## clean amorphous InGaZnO4, surface In atom (bonded to 4 O, and to O of the adsorbate; 1.2 Å below the adsorbate-free surface's top heavy atom) beside reacted hexafluoroacetylacetone (enol) (split into C5HF6O2 (on In and Zn) and H (on O)), surface coverage 0.86 nm⁻²
HSE06 ΔSCF on r2SCAN+rVV10 geometries results
remark: its lab check passed, but had no case like this; one small patch, and a learned potential made the glass; other products may be lower
core-level In 3d5/2 binding-energy shift (relative to the substrate's own line): 0.58 eV